Formula & Space group & System & Method & Remark & Result \\
\hline
Ga$_{2}$S$_{5}$ & I4/m, tetragonal & - & DFT-r2SCAN & - & computed E$_{g}$ 2.32 eV \\
LiScIrSb & F$\bar{4}$3m, cubic & - & DFT (LDA) & - & m$_{h}$* (harmonic average over directions) 0.322 mₑ \\
CaScCu$_{2}$Ga$_{2}$ & P$\bar{3}$m1, trigonal & - & DFT-r2SCAN & - & c-axis resistivity–mean free path product 20.09 10⁻¹⁶ Ω m² \\
Y$_{2}$CuAgC & P4/mmm, tetragonal & - & DFT-PBEsol & without LO-TO splitting & highest phonon wavenumber at q = 0 (without LO–TO splitting) 703 cm^-1 \\
ordered Ba$_{0.5}$Sr$_{0.5}$TeO$_{4}$ & R$\bar{3}$, rhombohedral & - & DFT-PBEsol & - & K$_{0}$ 40 GPa \\
Zr2Au3In2 & R-3m & - & DFT-HSE06 & - & heat of formation -0.36 eV per atom \\
SrInB2O6 & R-3 & - & DFT-HSE06 & - & lowest zone-center optical phonon frequency (negative if imaginary) 115.3 cm^-1 \\
K$_{4}$CdBi$_{2}$ & R$\bar{3}$m, rhombohedral & - & WC & - & lowest zone-center optical phonon frequency (negative if imaginary) 15.93 cm^-1 \\
AuGaS$_{2}$ & R$\bar{3}$m, rhombohedral & - & DFT-PBEsol & doubtful & direction-averaged lattice contribution to the thermal conductivity at room temperature 5.671 W/m-K; c-axis κ$_{lat}$ at room temperature 9.153 W/m-K; directionally averaged lattice thermal conductivity at room temperature without isotope scattering 5.694 W/m-K \\
HgCu$_{4}$ & I4/m, tetragonal & uniaxially strained by -1% along [110] & PET-OMat-S (machine-learned potential) & - & lowest zone-center optical phonon frequency (negative if imaginary) 94.36 cm^-1 \\
TaWMo$_{2}$C$_{4}$ & P3m1, trigonal & - & PET-OMat-S (machine-learned potential) & - & cell volume per atom 10.7 Å^3/atom \\
Mo$_{2}$N & P$\bar{3}$1m, trigonal & in the unit cell of Nb$_{2}$N & DFT-r2SCAN & - & electronic density of states near the Fermi level (within about 0.2 eV) 0.681 states/eV per atom \\